First-principles data

scandium gallium bismuth oxide ScGaBi₂O₆ (R3); MS2 (remark: doubtful: it includes the strain energy of another functional's geometry); mixing enthalpy with respect to R3c ScBiO₃ and R3c GaBiO₃: 0.246 meV atom⁻¹